Task: estimate the DFT-r2SCAN result for Au₇Co [I4/mmm, no. 139] (on the lattice of CoPd7).
Answer: D(E) averaged from about 0.2 eV below to about 0.2 eV above EF 0.280 states/eV per atom, spin polarization near the Fermi level -8.07 % and largest local magnetic moment (spin contribution) 1.966 μB

Task: estimate the DFT-r2SCAN result for CoIrLaO₆ [P312, no. 149] (at 8 GPa).
Answer: D(E) averaged from about 0.2 eV below to about 0.2 eV above EF 0.165 states/eV per atom, spin polarization near the Fermi level 3.04 % and largest local magnetic moment (spin contribution) 1.337 μB

Q: What does DFT-HSE06 give for Sn₅NiU [P4/mmm, no. 123]?
A: The D(E) averaged from about 0.2 eV below to about 0.2 eV above EF is 0.451 states/eV per atom, the spin polarization near the Fermi level is 10.23 % and the largest local magnetic moment (spin contribution) is 2.521 μB.

Task: estimate the DFT-r2SCAN result for IrCo₅ [P4/mmm, no. 123] (-1.5% biaxial strain in the (001) plane).
Answer: D(E) averaged from about 0.2 eV below to about 0.2 eV above EF 0.827 states/eV per atom, spin polarization near the Fermi level -57.63 % and largest local magnetic moment (spin contribution) 1.991 μB

Q: What does HSEsol give for Ir₅RuMoTa [Pmm2, no. 25]?
A: The D(E) averaged from about 0.2 eV below to about 0.2 eV above EF is 0.281 states/eV per atom.

Q: What does DFT-PBEsol give for GaPt₂PdSc₄ [R3̄m, no. 166] (-1.5% uniaxial strain along [0001])?
A: The D(E) averaged from about 0.2 eV below to about 0.2 eV above EF is 0.615 states/eV per atom, the strain energy per atom is 2.088 meV per atom and the tension-positive uniaxial stress is -2.472 GPa.

Q: What does PBEsol+D3(BJ) give for PbP [P3̄m1, no. 164]?
A: The D(E) averaged from about 0.2 eV below to about 0.2 eV above EF is 0.505 states/eV per atom and the avg. Fermi velocity vF is 8.627 10⁵ m/s.

Q: What does vdW-DF-C09 give for BiLaO₂ [R3̄m, no. 166]?
A: The D(E) averaged from about 0.2 eV below to about 0.2 eV above EF is 0.151 states/eV per atom and the avg. Fermi velocity vF is 10.49 10⁵ m/s.

Q: What does DFT-HSE06 give for AuCuZn2 [Pmmn]?
A: The D(E) averaged from about 0.2 eV below to about 0.2 eV above EF is 0.205 states/eV per atom.

Task: estimate the DFT (LDA) result for Mn₃Si [Pm3̄n, no. 223] (at 8 GPa).
Answer: D(E) averaged from about 0.2 eV below to about 0.2 eV above EF 1.489 states/eV per atom, spin polarization near the Fermi level 21.87 % and largest local magnetic moment (spin contribution) 0.349 μB
Experimentally, Mn3Si (D0_3, Fm-3m) at ambient pressure has an ordered moment of 0.19 μB (for Mn, 4.2 K, B/D sites).

Task: estimate the DFT-HSE06 result for A15 IrV₃ [Pm3̄n, no. 223] (+4.5% shear strain between [110] and [001]) (remark: doubtful).
Answer: D(E) averaged from about 0.2 eV below to about 0.2 eV above EF 0.232 states/eV per atom

Task: estimate the HISS result for In₂Bi₂La₂O [I4/mmm, no. 139].
Answer: D(E) averaged from about 0.2 eV below to about 0.2 eV above EF 0.469 states/eV per atom